Simulation summary

Crystal & Symmetry & Functional & Shear modulus G [GPa] & Modulus of elasticity [GPa] \\
\hline
ordered Sn$_{0.5}$Ge$_{0.5}$Te & Pm, #6 & r2SCAN+rVV10 & 23 & 57 \\
PbBi$_{4}$Ta$_{2}$O$_{11}$Te & Ima2, #46 & r²SCAN & 46 & 113 \\
LiCaTa$_{2}$O$_{4}$F & P$\bar{6}$c2, #188 & r²SCAN & 74 & 186 \\
domeykite (tricopper arsenide) & - & r²SCAN & 42 & 112 \\
ScRu$_{4}$Si$_{3}$ & R$\bar{3}$m, #166 & r²SCAN & 113 & 294 \\
BaTeF6 & R-3 & r2SCAN+rVV10 & 26 & 66 \\
MgSi$_{7}$C$_{7}$ & P3m1, #156 & r²SCAN & 177 & 412 \\
W$_{3}$Ge$_{2}$ & I4/mmm, #139 & PBEsol & 140 & 350 \\
Ca2HgAsP & Cmc21 & r2SCAN+rVV10 & 32 & 80 \\
ZnGa$_{2}$SiN$_{4}$ & I$\bar{4}$2m, #121 & r2SCAN+rVV10 & 119 & 301 \\
Mg$_{2}$FeNb$_{2}$O$_{8}$ & C2/c, #15 & r2SCAN+U & 62 & 163 \\
Zr2BeB3 & P6/mmm & r²SCAN & 204 & 460 \\
RuAs$_{4}$ & P$\bar{1}$, #2 & r2SCAN+rVV10 & 81 & 199 \\
Ta2Zn3Al14Ge & P4/nmm & r²SCAN & 45 & 119 \\
Rb$_{2}$PbGe & C2, #5 & r2SCAN+rVV10 & 6 & 17 \\
Sr$_{3}$LaGe$_{4}$O$_{12}$ & Im$\bar{3}$m, #229 & r2SCAN+rVV10 & 121 & 301 \\